DFT results

According to r2SCAN+SOC, the rhombohedral La2SbSe(11-20) surface [R-3m] (8.9 Å thick layer) (remark: doubtful: it includes the strain energy of another functional's geometry) has a specific surface energy of 0.97 J/m^2.
According to HISS, the (100) surface of NaO3 [Imm2] (9.3 Å film) (remark: doubtful: it includes the strain energy of another functional's geometry) has a specific surface energy of 0.21 J/m^2.
According to HSE, the trigonal TiSi2C3(11-20) surface [P3m1] (6.3 Å thick layer) (remark: doubtful: it includes the strain energy of another functional's geometry) has a specific surface energy of 2.37 J/m^2.
According to optB86b-vdW, the hexagonal Nb2CoAl3(10-10) surface [P6_3/mmc] (13.3 Å thick layer) (remark: doubtful: it includes the strain energy of another functional's geometry) has a specific surface energy of 2.22 J/m^2.
At the GGA-PBEsol level, the (11-20) surface of wurtzite CdO [P63mc] (7.2 Å film) shows a specific surface energy of 0.84 J/m^2. When CdO (Fm-3m) is measured, the mean surface energy is 0.5 J/m² (rough surface enthalpy from heat of dissolution of powder, heat of solution calorimetry).
According to HSE, the tetragonal Sc3Ni2Ga(110) surface [P4/mmm] (9.0 Å thick layer) (remark: doubtful: it includes the strain energy of another functional's geometry) has a specific surface energy of 1.32 J/m^2.
According to MACE-MPA-0 (machine-learned potential), the trigonal Cu4Al(0001) surface [P-3m1] (20.3 Å thick layer) has a specific surface energy of 1.39 J/m^2.
According to r²SCAN, the (110) surface of VNi2Zn [P4/mmm] (5.4 Å film) has a specific surface energy of 2.38 J/m^2.